First-principles data

Q: What does r2SCAN+rVV10 give for a neutral C atom on Si's site in clean Si(001)-2×1, strained by +1.5% in its plane (2.44 nm² supercell) (remark: its k-points omit Γ, so the gap may be too wide)?
A: The highest occupied level of the slab (with C in the third atomic layer (between the dimer rows), relative to vacuum) is -5.20 eV, the lowest unoccupied level of the slab (with C in the third atomic layer (between the dimer rows), relative to vacuum) is -4.89 eV, the highest occupied level of the slab (with C in the third atomic layer (under a dimer row), relative to vacuum) is -5.24 eV and the lowest unoccupied level of the slab (with C in the third atomic layer (under a dimer row), relative to vacuum) is -4.87 eV.

Task: estimate the r2SCAN+rVV10 result for the etch step (*CH2)2(*O)SiF + HCl(g) → (*CH2)2SiClF + *OH (HCl breaking the Si-O back bond; CH2 in place of two of the site's O neighbours) on SiO2(101) surface in the α-cristobalite phase with a silanol number of 4.9 OH/nm² (single silanols) (1.63 nm² surface cell).
Answer: highest occupied level of the slab (before the step, relative to vacuum) -7.67 eV, lowest unoccupied level of the slab (before the step, relative to vacuum) -1.38 eV and change in the cell's outward dipole (with the products adsorbed, from the surface before the step) -0.17 e Å

Q: What does r2SCAN+rVV10 give for monolayer MoS2 with O_S substitutions at a density of 11.5 nm⁻² (1.40 nm² surface cell)?
A: The highest occupied level of the slab (relative to vacuum) is -6.41 eV and the lowest unoccupied level of the slab (relative to vacuum) is -6.18 eV.

Task: estimate the r2SCAN+rVV10 result for an inhibitor layer of aniline (bound by aniline + NH2* → C6H6N* + NH3) on aminated m-HfO2(001) with 3.8 bridging NH2/nm² and 3.8 bridging OH/nm² (surface cell area 1.06 nm², 0.9 molecules nm⁻²) (remark: the slab has a lower form).
Answer: highest occupied level of the slab (relative to vacuum) -5.32 eV and lowest unoccupied level of the slab (relative to vacuum) -2.16 eV

Task: estimate the r2SCAN+rVV10 result for the etch step (*Si)(*SiF)2SiF + H2O(g) → (*Si)(*SiF)SiF(OH) + *SiHF (H2O breaking the Si-Si chain bond) on Si(110), with one F on each top Si atom (1.25 nm² cell) (remark: its k-points omit Γ, so the gap may be too wide).
Answer: highest occupied level of the slab (before the step, relative to vacuum) -7.01 eV and lowest unoccupied level of the slab (before the step, relative to vacuum) -5.02 eV

Q: What does r2SCAN+rVV10 give for the etch step (*N)SiF3 + HF(g) + H2O(g) → *NH + H2O(g) + SiF4(g) (HF breaking the last Si-N back bond, with H2O as the proton's relay; once the site has reacted with 2 HF; the site also has a dative bond to *NH2) on amorphous Si3N4 with 4.3 NH2 and 4.3 NH per nm² (at the Si that starts bonded to F at 1.61, F at 1.61, F at 1.63, N at 1.72 and N at 2.15 Å, whose 1.72 Å bond breaks, 1.16 nm² cell) (remark: one patch of a glass that a learned potential made; one site of one small amorphous model; the surface is metastable, as it has a lower form)?
A: The highest occupied level of the slab (before the step, relative to vacuum) is -4.94 eV and the lowest unoccupied level of the slab (before the step, relative to vacuum) is -0.98 eV.

Task: estimate the r2SCAN+rVV10 result for the etch step *AlF + *N + HF(g) + H2O(g) → *AlF-F + *N-H + H2O(g) (HF splitting its H-F bond over AlF and N, with H2O as the proton's relay) on AlN(10-10), with one F on each top Al and one H on each top N (0.93 nm² cell).
Answer: highest occupied level of the slab (before the step, relative to vacuum) -8.55 eV, lowest unoccupied level of the slab (before the step, relative to vacuum) -3.28 eV, highest occupied level of the slab (after the step, with any gaseous product gone, relative to vacuum) -8.69 eV and lowest unoccupied level of the slab (after the step, with any gaseous product gone, relative to vacuum) -3.44 eV

Q: What does r2SCAN+rVV10 give for Cl-adsorbed Ge(100) (θ = 12.5 Cl/nm², clean starting surface: p(2×2), buckled dimers) (1.28 nm² surface cell) (remark: a rebuilt layer, which a real surface needn't reach; this method missed its lab check on level shifts)?
A: The highest occupied level of the slab (relative to vacuum) is -6.70 eV and the lowest unoccupied level of the slab (relative to vacuum) is -5.26 eV.